Calculations on Ca3SeSi2C (Cmmm, orthorhombic) with TPSS (remark: doubtful: it includes the strain energy of another functional's geometry) yield an enthalpy of mixing ΔH_mix from the Cmmm end members Ca3SeC3 and Ca3SeSi3 of 4.725 meV per atom.